Computed values

Formula & System & Theory & Remark & Magnetic moment of the Co solute [μB] \\
\hline
substitutional Co on the Al site of the Σ9(221)[1$\bar{1}$0] symmetric tilt grain boundary in CsCl-type RuAl & GB solute coverage = 1.25 atoms nm⁻² & r²SCAN & the functionals differ on the solute's moment & 1.88 \\
Co at the (11-23)[1-100] symmetric tilt grain boundary in hcp Ru & substituting for Ru, 1.21 solute atoms per nm² & DFT-LDA & the functionals differ on the solute's moment & 0.00 \\